Simulation summary

- MgZnO2 [P4/mmm], (110) surface, 4.2 Å film: HSE03 electron affinity 2.87 eV